Simulation summary

Q: What does EAM (force field) give for FeNi7 (space group P-6m2)?
A: The C44 is 50.92 GPa, the ν_VRH is 0.306, the longitudinal wave velocity of the polycrystalline aggregate is 5.245 km s⁻¹, the S-wave velocity of the polycrystalline material is 2.775 km s⁻¹ and the Debye temperature (elastic) is 414.4 K.

Q: What does MACE-MPA-0 (machine-learned potential) give for the magnesium lead tin selenide MgPb3SnSe5 (space group R3m)?
A: The C44 is 32.46 GPa, the ν_VRH is 0.305, the longitudinal wave velocity of the polycrystalline aggregate is 3.296 km s⁻¹, the S-wave velocity of the polycrystalline material is 1.745 km s⁻¹ and the Debye temperature (elastic) is 191.8 K.

Task: estimate the MACE-MPA-0 (machine-learned potential) result for the palladium ruthenium fluoride PdRuF6 (space group P312).
Answer: C44 21.84 GPa, ν_VRH 0.301, longitudinal wave velocity of the polycrystalline aggregate 3.761 km s⁻¹, S-wave velocity of the polycrystalline material 2.006 km s⁻¹ and Debye temperature (elastic) 277.6 K

Task: estimate the EAM (force field) result for intermetallic NiCu7 (space group I4/mmm).
Answer: C44 82.45 GPa, ν_VRH 0.324, longitudinal wave velocity of the polycrystalline aggregate 4.829 km s⁻¹, S-wave velocity of the polycrystalline material 2.462 km s⁻¹ and Debye temperature (elastic) 361.6 K